DFT results

compound & space group & case & functional & remark & result \\
\hline
La2Ru2GeSi & P4mm & - & MACE-MPA-0 (machine-learned potential) & - & elastic stiffness c44 22.79 GPa; νH 0.212; longitudinal sound velocity vl (polycrystalline) 3.708 km/s; isotropic aggregate VS 2.241 km/s; Debye temperature ΘD from the average sound velocity 263.3 K \\
ScAuSnS2Se & Cmcm & chlorine dopant on a selenium site, on 1 of 6 sublattice sites & SevenNet-0 (machine-learned potential) & - & ΔE_sub -0.85 eV \\
purple plague (AuAl2) & Fm-3m & V substituting for Au, 1 in 8 & optB88-vdW & doubtful: it includes the strain energy of another functional's geometry & ΔE_sub 2.47 eV \\
Ba2Zn2PAsO(010) surface & Cm & 4.0 Å slab & PBEsol & - & conduction band minimum below the vacuum level 2.54 eV \\
SnPtO4 & - & sheet & LDA & - & conduction band minimum below the vacuum level 5.70 eV \\
La2Pd4GaAl3 & C222 & neutral Al vacancy (4-fold site), 30-atom cell, from the pure elements & r2SCAN+SOC & doubtful: it includes the strain energy of another functional's geometry & defect formation enthalpy ΔHf 1.71 eV \\
Sr2RuAlO6 & Fm-3m & La substituting for Sr, 1 in 8 & PBEsol+DMFT & not the ground state & long-time d-shell moment in the paramagnet (maximum over sites) 2.102 Bohr magnetons; largest equal-time local magnetic moment of any d shell 2.457 Bohr magnetons \\
Zr2MoSi2 & P4/mbm & neutral vacancy on the molybdenum sublattice, vs. pure elements, 30 atoms/cell & r2SCAN & - & defect formation enthalpy ΔHf 2.41 eV \\
hexagonal Fe3Ge(10-11) surface & - & 15.1 Å slab & optPBE-vdW & - & magnetic moment 1.56 Bohr magnetons per atom \\
Y4ScSiTe5 & C2/m & - & rev-vdW-DF2 & doubtful: it includes the strain energy of another functional's geometry & E_form -1.40 eV atom⁻¹ \\
Ga2S2Te & - & arsenic dopant on a tellurium site in a sheet, on 1 of 12 sublattice sites & HSE06 & doubtful: it includes the strain energy of another functional's geometry & ΔE_sub 0.55 eV \\
Y6NiIn2 & P-62m & Zr substituting for Y (14-fold site), 1 in 18 & BLYP & - & density of states N(E) averaged over approximately EF ± 0.4 eV 1.329 states/eV per atom \\
Hf4ZrC2N3 & I4mm & - & PET-OMat-S (machine-learned potential) & - & E_form -1.51 eV atom⁻¹ \\
Ir2RhGa4 & I4/mmm & silver dopant on a rhodium site, on 1 of 4 sublattice sites & HSE06 & - & density of states N(E) averaged over approximately EF ± 0.4 eV 0.327 states/eV per atom \\
Ga5AlN6 & Pmm2 & - & HSE06 & - & calculated maximum bandgap in the neighbourhood of the Fermi energy 3.307 eV; calculated E_gap (HOMO-LUMO) 3.307 eV \\
SrMg2Y(110) surface & P4/mmm & 8.4 Å slab & LDA & doubtful: it includes the strain energy of another functional's geometry & γ_surf 0.76 J m-2 \\